We ran mBJ on MgCdSn<sub>2</sub>O<sub>6</sub> (R3) ((10-10)-plane biaxial strain: +1.5%) and found that its calculated direct band gap is 3.609 eV.